Calculated properties

Sb₂Te₃(0001) (R3̄m)/SrZn₂As₂(0001) (P3̄m1) interface / r²SCAN+rVV10 / work per unit area to separate the interface into two free surfaces: 0.488 J/m2 / shortest nearest-neighbor distance across the interface: 2.85 Å / interface dipole (ID): -0.555 eV
R-3m RbPrSe2(0001) on P63mc PbI2(0001) [4H polytype] / r²SCAN+rVV10 with HSE06 band edges (remark: 4f levels left out) / VBO (film relative to the substrate): 2.65 eV / CBO (film relative to the substrate): 2.96 eV